{"compound": "Ru substituting for Si at the coincidence interface of Si-terminated CoSi2(111) with Ru(0001)", "system": "0.86 nm² of interface per solute atom, supercell with 7:13 surface cells, rotation angle 5.2°, in-plane strains in Ru of 2% and 2%", "method": "DFT-r2SCAN", "remark": "not checked against measurements; an idealized interface, with no sites tried inside the Ru; the solute relaxes over 1 Å off that site", "impurity segregation energy at the most favourable site with respect to a substitutional lattice site in bulk CoSi2 (negative = exothermic) [eV]": -0.09}